{"compound": "YCu4P2", "space_group": "P42/mnm", "method": "r2SCAN", "volume per atom [Å³ per atom]": 14.0}